Simulation summary

Calculations on CB electrons in Ba2H6Mg (P-3m1) with r2SCAN with spin–orbit coupling yield a maximum PF/τ at 300 K with a Seebeck coefficient of at least 100 μV/K in magnitude of 11 ×10¹⁰ W/(m K² s).